Simulation summary

We ran PBEsol on HSE06 geometries on C_Si-Zn_Si in diamond cubic elemental silicon in #227 (charge -1, spin 1/2, about Cs symmetry, nucleus: Si with 4 Si at 2.35 to 2.36 Å, 3.88 Å from the atom with the most spin, mean of 2 alike) (remark: the isotropic part lacks core polarization) and found that its isotropic hyperfine interaction with the ²⁹Si nucleus is -7.98 MHz and its silicon-29 dipolar hyperfine coupling constant (A∥ − A_iso)/2 is -2.49 MHz. We ran DD-PBE0 on HSE06 geometries on N_C-P_C in 4H-carborundum (4H polytype, charge +1, spin 1/2, on the hexagonal site of C and the hexagonal site of C, about C1 symmetry, nucleus: Si with 3 C at 1.86 to 1.87 Å and 1 N at 1.88 Å, 3.14 Å from the atom with the most spin) (remark: sensitive to the k-mesh; rough, as it's sensitive to the k-mesh; the isotropic part lacks core polarization) and found that its isotropic hyperfine interaction with the ²⁹Si nucleus is -23.1 MHz and its silicon-29 dipolar hyperfine coupling constant (A∥ − A_iso)/2 is -2.45 MHz. We ran PBEsol on HSE06 geometries on Ge_Si-V_N in β-trisilicon tetranitride (charge -2, spin 1/2, on the N site with 3 Si at a mean 1.74 Å, about Cs symmetry, nucleus: Si with 4 N at 1.72 to 1.75 Å, 5.16 Å from the atom with the most spin, mean of 2 alike) (remark: the isotropic part lacks core polarization) and found that its isotropic hyperfine interaction with the ²⁹Si nucleus is -5.23 MHz and its silicon-29 dipolar hyperfine coupling constant (A∥ − A_iso)/2 is -1.00 MHz.